{"formula": "Au substituting for Si at the Σ5 (001) twist grain boundary in diamond-cubic Si", "case": "substituting on the most open Si site, charge 0, one solute atom per 1.48 nm²", "xc": "r²SCAN", "remark": "not checked against measurements", "segregation energy from a substitutional site in bulk Si (negative if bound) [eV]": -0.95}